r2SCAN+rVV10 predicts that RuBiO5 (space group P-1, No. 2) has a ρ_calc of 6.64 g cm⁻³, an energy relative to competing phases of 53 meV atom⁻¹, an E_coh of 4.38 eV atom⁻¹ and a D(EF) of 0.20 per eV per atom. DFT-r2SCAN gives GaCoB (space group C2/m, No. 12) a ρ_calc of 7.03 g cm⁻³, an energy relative to competing phases of 56 meV atom⁻¹, an E_coh of 4.74 eV atom⁻¹ and a D(EF) of 0.24 per eV per atom.